First-principles data

Compound & Case & Functional & Remark & Reactive adsorption energy from the gas (negative if exothermic) [eV] \\
\hline
SiMe3F adsorbed on bare Si(100), with buckled dimers (p(2×2)) & coverage 0.85 per nm², reacted: split into SiC3H9 (on Si) and F (on Si), 1 Si-F bond opened & r2SCAN+rVV10 & this method missed its lab check; other products may be lower & -2.10 \\
AlMe3 adsorbed on α-cristobalite SiO2(101) with 4.9 OCH3 per nm² & coverage 0.61 per nm², reacted: split into AlC2H6 (on O) and C2H6 (with CH3 from the surface, unbound), 1 Al-C bond opened & rev-vdW-DF2//r2SCAN+rVV10 & not checked against measurements; counts from the monomer, though the vapour can be largely dimers; other products may be lower & -3.00 \\
XeF2 adsorbed on chlorinated monoclinic HfO2(-111), with 2.3 terminal Cl and 6.9 bridging Cl per nm² & coverage 0.76 per nm², reacted: split into Xe (unbound) and 2 × F (on Hf), 2 Xe-F bonds opened & rev-vdW-DF2//r2SCAN+rVV10 & not checked against measurements; other products may be lower & -3.10 \\
SF$_4$ on 2×1-reconstructed Si$_{0.5}$Ge$_{0.5}$(100) with both atoms of each dimer capped by one H & coverage 0.82 per nm², reacted: split into SF3 (on Ge) and F (on Si), 1 S-F bond opened & HSE06-D3//r2SCAN+rVV10 & not checked against measurements; one random arrangement of the alloy; other products may be lower & -1.76 \\